* Ag3Zn3Al (P63/m): HSE (remark: doubtful: it includes the strain energy of another functional's geometry) ΔEf -0.06 eV per atom
* LuYO4 (Cm): GGA-PBEsol bulk elastic modulus 164 GPa
* Nb4GeC2Sb (P-6m2), (11-20) surface, 6.5 Å film: GGA-PBEsol (remark: doubtful) electronic DOS in a window of about ±0.2 eV centered on the Fermi energy 0.595 states/eV per atom
* RhPt2Cu2Ni3 (C2/m): r2SCAN+rVV10 ΔEf -0.04 eV per atom
* CrPd4 (I4/m): r²SCAN (remark: not the ground state) ΔEf -0.11 eV per atom
* Pt5Al (P4/mmm), (101) surface, 10.8 Å film: r²SCAN surface energy 1.63 J/m^2
* LaYPd6 (P4/mmm), neutral Pd vacancy (next to 8 Pd and 4 Y), 32-atom cell: mTASK electronic DOS in a window of about ±0.4 eV centered on the Fermi energy 0.271 states/eV per atom
* Mo3B2 (P4/mbm), As-for-Mo substitution (6-fold site), 1 in 18: r²SCAN lattice parameter along the a axis 6.017 Å, lattice parameter c 3.163 Å, average bond length at the dopant site (6 nearest neighbors) 2.451 Å, volumetric strain based on volume per atom 0.757 %
* Nb4AlB (P4/mcc): OFR2 electronic DOS in a window of about ±0.4 eV centered on the Fermi energy 0.572 states/eV per atom
* PdNi4, (100) film, about 7 Å thick ({211} on the underlying cubic axes), with Co for the outermost Ni: N12 electronic DOS in a window of about ±0.2 eV centered on the Fermi energy 1.719 states/eV per atom, spin polarisation in the vicinity of the Fermi level -82.17 %, max. atomic spin moment ms 1.810 Bohr magnetons
* ordered Hf1.5Zr1.5Co2Si3 (Amm2), Ru-for-Co substitution (site 2 of 2), 1 in 12: HSE electronic DOS in a window of about ±0.4 eV centered on the Fermi energy 0.508 states/eV per atom
* Y2Rh2Zn (C2/c), (100) surface, 19.1 Å film: HSE12s electronic DOS in a window of about ±0.2 eV centered on the Fermi energy 0.456 states/eV per atom
* ordered Ba2.5Ca0.5Mg2 (P4/mmm), (101) surface, 4.2 Å film: GGA-PBEsol electronic DOS in a window of about ±0.2 eV centered on the Fermi energy 1.967 states/eV per atom
* ScFe4Si2 (P42/mnm), (001) surface, 3.7 Å film: r²SCAN net spin moment 1.49 μB per atom
* In6As5Sb (P-1), Se-for-As substitution (site 2 of 3), 1 in 10: r2SCAN+D3(BJ) energy of substitution -1.06 eV
* Sc4Si3 (I-43d), As-for-Si substitution, 1 in 12: TM (remark: doubtful: it includes the strain energy of another functional's geometry) energy of substitution -1.24 eV
* Sr3TaAl2O9 (P-3m1), Hf-for-Sr substitution (site 2 of 2), 1 in 9: r2SCAN+SOC electronic DOS in a window of about ±0.4 eV centered on the Fermi energy 0.289 states/eV per atom
* Ba2SrSnO (P4/mmm): r2SCAN+D3(BJ) V/N 30.8 A^3/atom
* Ti2HfNb2C5 (R3m): HSE electronic DOS in a window of about ±0.4 eV centered on the Fermi energy 0.199 states/eV per atom
* ordered Ga0.8Al0.2Sb (I-4), (100) surface, 19.4 Å film: GGA-PBEsol surface energy 0.70 J/m^2
* ScGa3Al2N6 (P-4m2): r2SCAN+rVV10 calculated width of the largest electronic gap close to EF 2.825 eV, calculated ε(lowest unoccupied) − ε(highest occupied) 2.825 eV
* Sc6Ag5Sn, (001)-cut slab, about 7 Å thick ({110} on the underlying cubic axes), with Cu for the outermost Ag: r²SCAN vacuum work function 3.51 eV
* In2TiO3 (Pnma), (100) surface, 6.0 Å film: GGA-PBEsol E_vac − E_CBM 3.08 eV
* TaCuZn2 (Cmmm): GGA-PBEsol V/N 13.9 A^3/atom
* Sr2Ag (C2/m), (001) surface, 22.5 Å film: BEEF-vdW vacuum work function 2.72 eV
* NbW (Fd-3m), (111) surface, 14.8 Å film: GGA-PBEsol surface energy 3.22 J/m^2
* Sn2NiF6 (P-3), (10-10) surface, 10.1 Å film: r²SCAN E_vac − E_CBM 3.81 eV
* MgNb2Ir2 (P4/mbm): r²SCAN lattice parameter along the a axis 7.651 Å, lattice parameter c 2.956 Å
* Ru4Cu3O12 (Im-3): SevenNet-0 (machine-learned potential) modulus of rigidity (Hill average) 53.15 GPa, Young's modulus (Voigt–Reuss–Hill average) 147.2 GPa, elastic stiffness coefficient c11 313.5 GPa, elastic stiffness coefficient c12 162.8 GPa, elastic stiffness coefficient c44 41.93 GPa, Poisson's ratio (Hill) 0.385
* ordered Mg0.5Cd0.5S0.5Se0.5 (Pmc21), (010) surface, 7.2 Å film: HISS E_vac − E_CBM 3.70 eV
* zirconium monotelluride, Se-for-Te substitution in a sheet, 1 in 18: GGA-PBEsol (remark: doubtful) energy of substitution -0.73 eV
* GaO (P41212), (001) surface, 6.7 Å film: vdW-DF (remark: doubtful: it includes the strain energy of another functional's geometry) surface energy 1.32 J/m^2